{"formula": "Cl-covered Si(001)-2×1", "case": "neutral Ge atom on Si's site, 2.36 nm² surface cell", "xc": "r2SCAN+rVV10", "remark": "this method missed its lab check", "E(layer 6) − E(layer 9) [eV]": 0.00}